Formula; Symmetry; Method; Zero-frequency electronic refractive index; High-frequency dielectric constant ε∞; Index of refraction at 589 nm; Long-wavelength birefringence; 589 nm birefringence; Energy at which direct absorption first reaches 1 per micrometre [eV]
KNaAs3; Fmmm; r²SCAN+rVV10 shifted to the HSE06 gap; 3.44; 11.8; 2.22; 1.634; 1.064; 0.78